Pb2ZrTiO6 (R3m), interstitial Si by r2SCAN with HSE06 band edges (remark: a lower state may be missing; the host's gap is unsure) => (+4/+2) CTL above the VBM 2.97 eV, (+4/+2) CTL below the CBM 0.90 eV
zinc-blende gallium arsenide, As_i, charge 0, spin 1/2, about Cs symmetry, nucleus: As with 4 Ga at 2.44 to 2.48 Å, 3.24 Å from the atom with the most spin, mean of 2 alike by HSE06 => ⁷⁵As NQCC 11.6 MHz, asymmetry parameter η 0.72, N↑ − N↓ in the atom's Voronoi cell 0.034 electrons, s-orbital spin population in the atom's PAW sphere 0.006 electrons, integrated p spin density inside the atomic PAW sphere 0.015 electrons, Nd↑ − Nd↓ in the atom's PAW sphere 0.001 electrons
gaseous CrI3, name: chromium triiodide by B2GP-PLYP-D3(BJ)//ωB97X-D3(BJ) (remark: not checked against measurements; spin-contaminated) => adiabatic IP (cation undergoes rearrangement) 9.10 eV, electron affinity (adiabatic) 3.79 eV
amorphous Al2O3 with an orthorhombic HfO2(100) overlayer, Al atom (bonded to 4 O at 1.75 to 1.77 Å; 3.8 Å into the amorphous Al2O3 from the interface) in a stack by HSE06 (remark: one small model of the interface) => net charge on Al from ground-state IAO population analysis 1.37 e